First-principles data

| Compound | Symmetry | Case | Functional | Remark | Result |
|---|---|---|---|---|---|
| Al1 Ga7 N6 P2 | P3m1 | neutral aluminum self-interstitial (Alᵢ), 48-atom cell, μi = μi(pure element) | HSE06 | doubtful: it includes the strain energy of another functional's geometry | energy of formation 0.99 eV |
| BaY2S3 | P-3m1 | Ta substituting for Y, 1 in 8 | GGA-PBEsol | - | substitutional energy 3.99 eV |
| (100)-oriented Ca1 Ge1 Mg1 surface | Pnma | 14.8 Å thick film | GW (G₀W₀@r2SCAN) | doubtful: the k-points may have missed a band edge, or a crossing of bands | calculated band gap 0.60 eV |
| CoSe₂ (cobalt diselenide) | - | thin film exposing the (100) face, around 9 angstroms thick, outermost selenium swapped out for tellurium | rMS-RPBEl | - | E_vac − EF 4.55 eV |
| (100)-oriented Cd1 Pb2 S1 Se2 surface | I4mm | 8.4 Å thick film | HSE06 | - | calculated Eg (direct) 1.717 eV |
| In2PSb | P3m1 | neutral Sb vacancy (site 1 of 3), 36-atom cell, from the pure elements | LDA | doubtful: it includes the strain energy of another functional's geometry | energy of formation 2.11 eV |
| Al4 Ga3 La2 Zn1 | P4̄m2 | substitutional tin on the gallium site (Sn_Ga) (5-fold site), 1 in every 12 substituted | r2SCAN+SOC | doubtful: it includes the strain energy of another functional's geometry | substitutional energy 0.77 eV |
| Au1 Ba2 Br1 O2 | R3̄m | - | SevenNet-l3i5 (machine-learned potential) | - | incompressibility 39 GPa |
| Mo3Ge4Si2 | C2/m | neutral Ge vacancy (next to 3 Ge, 5 Mo and 2 Si), 27-atom cell, from the pure elements | HSE06 | doubtful: it includes the strain energy of another functional's geometry | energy of formation 2.85 eV |
| Se3 Y4 Zn1 | I4/mmm | substitutional sulfur on the selenium site (S_Se) (site 1 of 2), 1 in every 12 substituted | HSE06 | - | substitutional energy -0.32 eV |
| Ti2VRuO6 | R3 | - | N12 | - | N(E) within ~0.4 eV of EF 0.646 states/eV per atom; spin polarization near EF 54.31 %; largest on-site spin moment 1.979 μB |
| Co1 Cu1 Ni1 S4 | Imma | neutral nickel-on-sulfur antisite defect (Ni_S) (next to 1 Co, 1 Cu and 2 Ni), supercell of 28 atoms | r²SCAN | - | average outward breathing displacement of the defect's nearest neighbours 0.099 Å; maximum displacement of a host atom from its unrelaxed position 0.273 Å |
| N5 O2 Zr5 | C2/m | neutral missing zirconium atom (v_Zr) (next to 4 N and 2 O), 36-atom cell, μi = μi(pure element) | SevenNet-0 (machine-learned potential) | - | energy of formation 4.86 eV |
| Co3Ni2Cu3 | R3m | Mn substituting for Co (next to 9 Co and 3 Cu), 16.7% Mn | r²SCAN | - | N(E) within ~0.4 eV of EF 0.795 states/eV per atom; spin polarization near EF -57.95 %; total spin moment ms of the cell 14.45 μB; largest on-site spin moment 3.105 μB |
| Cl6 Po1 Rb2 | I4/m | substitutional vanadium on the polonium site, 1 in every 4 substituted | r²SCAN | - | unit-cell edge length a 7.205 Å; unit-cell parameter c 10.54 Å; mean dopant-site bond length (CN = 6) 2.321 Å; ΔV_atom/V_atom -3.241 % |
| Ga4 Rh3 | R3̄m | neutral missing rhodium atom (v_Rh) (14-fold site), supercell of 28 atoms | r²SCAN | - | N(E) within ~0.4 eV of EF 0.422 states/eV per atom |
| Ti6O | P-31c | C substituting for O, 1 in 6 | GGA-PBEsol | - | substitutional energy 4.28 eV |
| Sb2 Si1 V4 | C2/c | substitutional germanium on the silicon site (Ge_Si), 1 in every 4 substituted | r²SCAN | - | N(E) within ~0.4 eV of EF 0.783 states/eV per atom |
| Au4In3Sn3Sb2 | Cm | - | GGA-PBEsol | - | N(E) within ~0.4 eV of EF 0.405 states/eV per atom |
| (100)-oriented Co1 O6 Sr2 Tc1 surface | I4/m | 8.2 Å thick film | HISS | not the ground state; doubtful: this k-mesh is coarse for a metal | EA 4.07 eV |
| (112̄0)-oriented ordered ScTe₀.₅Se₀.₅ surface | P6̄m2 | 7.7 Å thick film | HSE06 | - | N(E) within ~0.2 eV of EF 0.526 states/eV per atom |
| TaSe₂ (tantalum diselenide) | - | substitutional antimony on the tantalum site (Sb_Ta) in a sheet, 1 in every 12 substituted | r²SCAN | - | calculated HOMO-LUMO gap 0.000 eV |
| Ga1 In6 N7 | R3̄ | substitutional oxygen on the nitrogen site (O_N) (next to 6 In), 14.3% O doping | GGA-PBEsol | - | N(E) within ~0.4 eV of EF 0.100 states/eV per atom |
| As2 Mg1 Pd7 Te2 | I4/mmm | - | GGA-PBEsol | - | N(E) within ~0.4 eV of EF 0.403 states/eV per atom |